DFT results

Formula, Symmetry, System, Method, Remark, Result
TiFeSi, Pnma, "double counting: fixed, bands: pbesol, kelvin: 600", PBEsol+DMFT at 600 K with a fixed double counting, -, "minimum of the magnetic-ion character at the VBM and at the CBM (DMFT, 0 if gapless or if the gap is set by a wide band) 0.00 %"
Mn₄GaSb, P6̄m2, -, r²SCAN, -, mass per unit volume 7.13 g/cm3; energy above the convex hull of competing phases 101 meV atom⁻¹; cohesive energy Ec 3.14 eV atom⁻¹; DOS at EF 0.35 per eV per atom
Cr₃Mn₂, I4/mmm, -, r²SCAN+rVV10, the magnetic order is undecided, magnetization M 0.72 μB per atom
FeBSe₃, Cc, -, r²SCAN+rVV10, -, maximum atomic magnetic moment μ_max 2.71 μ_B; volume magnetization μ0M 0.00 T; E(lowest non-FM order) − E(FM) -104 meV per magnetic atom